{"formula": "TaTi3C2N2", "sg": "P-6m2", "xc": "HSE06", "D(E) averaged from about 0.2 eV below to about 0.2 eV above EF [states/eV per atom]": 0.285}
{"formula": "Ga3NAs2", "sg": "P3m1", "case": "at a pressure of 1.5 GPa", "xc": "r2SCAN", "D(E) averaged from about 0.2 eV below to about 0.2 eV above EF [states/eV per atom]": 0.079}
{"formula": "Si4Ge3Sn", "sg": "Cm", "case": "biaxially strained by -3% in the (001) plane, cell otherwise fixed", "xc": "r2SCAN", "D(E) averaged from about 0.2 eV below to about 0.2 eV above EF [states/eV per atom]": 0.022, "strain energy [meV per atom]": 22.09, "mean in-plane normal stress in the tension-positive convention [GPa]": -5.329}
{"formula": "BaCu2P2", "sg": "I4/mmm", "xc": "PBEsol", "D(E) averaged from about 0.2 eV below to about 0.2 eV above EF [states/eV per atom]": 0.487, "G_VRH [GPa]": 40.38, "VRH Young's modulus [GPa]": 102.8, "elastic stiffness constant C11 [GPa]": 160.3, "elastic stiffness constant C12 [GPa]": 27.71, "elastic stiffness constant C13 [GPa]": 60.41}